Computed values

[r²SCAN+rVV10] clean TiN(100) surface, reaction C2H5S* → C2H5* + S* at a full inhibitor layer of diethyl sulfide (bound by Et2S → C2H5S* + C2H5*; 2.2 per nm²), lateral cell area: 1.78 nm² (remark: this method missed its lab check on layers' densities and losses; the products may lie far above their lowest places; the reference surface relaxed to a lower form): reaction energy (to the adsorbed products) = 0.56 eV
[r²SCAN+rVV10] silicon (100)-(2×1) surface in which every dimer carries one NH2 group and one hydrogen atom (NH2 always on the same side of the row), reaction Si-H* + MoCl5 → Si-Cl* + MoHCl4, lateral cell area: 1.18 nm² (remark: not checked against measurements): reaction energy (from the separated reactants to the adsorbed products) = -0.89 eV, reaction energy (from the separated reactants to the separated products) = -0.28 eV, desorption energy of the gaseous product = 0.61 eV